DFT results

HAlO2 (Pa-3); LDA; electron effective mass 0.38 m₀
ordered AlP0.5As0.5 (P3m1), [0001]–[1-100] shear strain: +2.4%; r2SCAN (remark: doubtful); electron effective mass 0.36 m₀
LuBiSc2O6 (P4/mmm); PBEsol; electron effective mass 0.28 m₀
ordered Cd0.2Zn0.8Se (I-4m2), (001) in-plane biaxial strain of +2.4%; LDA; electron effective mass 0.07 m₀
lutetium tantalate (P-4m2); PBE (remark: doubtful); electron effective mass 0.68 m₀
Bi2WO6 (Cmce), +2% uniaxial strain along [001], other dimensions held; PBEsol; electron effective mass 0.31 m₀
In2Al3P2As3 (Imm2); revTPSS (remark: doubtful); electron effective mass 0.13 m₀
PbGeSSe (Pmc21), -1.5% (010) biaxial strain, out-of-plane dimension fixed; LDA (remark: doubtful); electron effective mass 0.20 m₀
P4S5 (P21/m), +0.75% uniaxial strain along [001]; r2SCAN+D3(BJ) (remark: doubtful); electron effective mass 0.87 m₀
TaNb2VO10 (Pm), uniaxial [010] strain of +2%; r2SCAN; electron effective mass 2.36 m₀
AgCuBr2 (P3m1), +1% biaxial strain in the (0001) plane; GFN1-xTB (tight binding); electron effective mass 0.52 m₀
InGa3Al2N6 (R3), (0001) in-plane biaxial strain of -1.5%; LDA; electron effective mass 0.21 m₀
ordered Sc0.4In0.4Ga0.2N (R3m), (0001) in-plane biaxial strain of +0.75%; LDA; electron effective mass 0.46 m₀
ordered Cd0.25Zn0.75S0.5Te0.5 (P-4m2); PBE+D3; electron effective mass 0.10 m₀
ordered Ba0.5Sr0.5TiO3 (P4/mmm), (100) in-plane biaxial strain of +2.4%; PBE; electron effective mass 0.62 m₀
MgGe2SiO5 (P3m1); rVV10 (remark: doubtful: the gap is so narrow that the bands may be inverted); electron effective mass 0.72 m₀
Li2SiWO6 (P4/m); r2SCAN (remark: doubtful); electron effective mass 0.86 m₀
ordered ScSbSe1.5Te1.5 (Cm), external pressure of 4.5 GPa; PBE+D3(BJ) (remark: doubtful); electron effective mass 0.74 m₀
ordered NaTa0.5Nb0.5O3 (R3); r2SCAN; electron effective mass 0.75 m₀
titania(B) (C2/m), uniaxial [010] strain of +0.75%; GFN1-xTB (tight binding) (remark: doubtful); electron effective mass 2.48 m₀; vs measured: unstrained TiO2 (anatase, I41/amd): electron mass 1 m_e (single crystal)
ordered Ge0.25Si0.75 (P3m1), external pressure of 0.5 GPa; GFN1-xTB (tight binding); electron effective mass 0.30 m₀
MnNiF4 (Cmmm); PBEsol (remark: doubtful); electron effective mass 2.45 m₀
ordered Rb0.5Na0.5LiO (Pmn21), uniaxial [001] strain of +1.2%; PBE+D4; electron effective mass 0.46 m₀
Zn2SnGeO6 (R3); revPBE; electron effective mass 0.20 m₀
LaLuAl2O6 (P-3m1); r2SCAN; electron effective mass 0.40 m₀
ordered Rb0.5K0.5CaF3 (Fm-3m); vdW-DF2; electron effective mass 0.54 m₀
KLaAu4O8 (I-4); PBE+D3; electron effective mass 1.70 m₀
β-tetrabromosilane, external pressure of 0.5 GPa; PBEsol+D3(BJ); electron effective mass 1.14 m₀
LiCuIn2Te4 (I-4), (001) in-plane biaxial strain of +3%; optB88-vdW; electron effective mass 0.09 m₀
alpha-LiGaO2 (R-3m), +2.4% uniaxial strain along [11-20], other dimensions held; r2SCAN; electron effective mass 0.41 m₀
tetragonal PbTiO3 (P4mm); rev-vdW-DF2 (remark: doubtful); electron effective mass 0.81 m₀
BiSi2TaO8 (I-4m2); r2SCAN; electron effective mass 1.41 m₀